FrRb2Ag3As2 (R-3m) was studied in DFT (PBEsol) (remark: doubtful), where its static dielectric constant equals 13.
monoclinic Cd<sub>5</sub>MgS<sub>4</sub>TeSe (Pm) was studied in PET-OMAD-S (machine-learned potential), where its isotropic aggregate V<sub>S</sub> equals 1.796 km/s and its Debye characteristic temperature from elastic data equals 202.5 K.
Mo2IrSi3 (P4/mmm) (+3% biaxial strain in the (110) plane, other dimensions held) was studied in HSE06 hybrid DFT, where its density of states within about 0.2 eV of the Fermi energy equals 0.551 states/eV per atom, its energy relative to the unstrained structure equals 36.94 meV atom⁻¹ and its direction-averaged in-plane stress σ<sub>ip</sub> (positive for tension) equals 13.72 GPa.
tetragonal TaIn<sub>3</sub> (I4/mmm) was studied in DFT (PBEsol), where its frequency of the lowest Γ-point optical mode (negative values denote imaginary frequencies) equals 76.16 cm⁻¹.
TiNbZn6 (P4/mmm) was studied in PET-OMat-S (machine-learned potential), where its volume equals 15 Å3/atom.
Within r2SCAN meta-GGA, orthorhombic Sr<sub>2</sub>CdO<sub>3</sub> (Imm2) ((001) biaxial strain, ε = +0.8%) is found to have a frequency of the lowest Γ-point optical mode (negative values denote imaginary frequencies) of 26.36 cm⁻¹.
Within MACE-MPA-0 (machine-learned potential), cubic ZrFe<sub>4</sub>Pd (F-43m) is found to have a longitudinal acoustic velocity (polycrystalline average) of 6.031 km/s, an isotropic aggregate V<sub>S</sub> of 3.173 km/s and a Debye characteristic temperature from elastic data of 438.5 K.
hexagonal ScNi<sub>2</sub>Al (P6<sub>3</sub>/mmc) was studied in r2SCAN meta-GGA, where its calculated E<sub>gap</sub> equals 0.0 eV.
Within r2SCAN+D4, GaSb2O4Br (P4/mmm) is found to have a calculated minimum direct band gap of 2.098 eV.
tetragonal BeSe (P4<sub>2</sub>/mnm) (ε_[001] = -2%, uniaxial) was studied in HSE06 hybrid DFT, where its volume equals 18 Å3/atom.
Within HSE06 hybrid DFT, rhombohedral ordered Sn<sub>0.875</sub>Si<sub>0.125</sub> (R3m) ((11-20) biaxial strain, ε<sub>∥</sub> = +1.5%, ε<sub>⊥</sub> = 0) is found to have a calculated E<sub>gap</sub> of 0.0 eV.
trigonal Ba<sub>3</sub>HfSn<sub>2</sub>O<sub>9</sub> (P-3m1) was studied in PET-MAD-S 1.6 (machine-learned potential), where its K<sub>0</sub> equals 157 GPa.